Calculated properties

Crystal  Space group  Method  States at the Fermi level [per eV per atom]
Y₃Ga₄Al₇  C2/m, monoclinic  r2SCAN  0.28
Sr₂Pd₄AgGe₃  P4̄m2, tetragonal  r2SCAN  0.45
CaSc₄In₅  P4/mmm, tetragonal  r2SCAN  0.58
Ti₃GeO  Cmcm, orthorhombic  r2SCAN  0.46
MnPtAu₂  I4/mmm, tetragonal  r2SCAN  0.35
ZrTi₂Nb  Pmma, orthorhombic  r2SCAN  0.91
Cu₃Ag₄  I4/mmm, tetragonal  r2SCAN  0.28
MnScInS4  Imma  r2SCAN  0.009